First-principles data

r2SCAN meta-GGA run on GaV4S8 [F-43m], (110) surface, ending in S over S and V finished: mean of the two principal surface stresses (tension positive) = -0.2 N/m
r2SCAN meta-GGA run on Ge3Se4 [C2/m], (100) surface plane, top layer half a plane of Ge, then 2 Se finished: mean of the two principal surface stresses (tension positive) = 0.9 N/m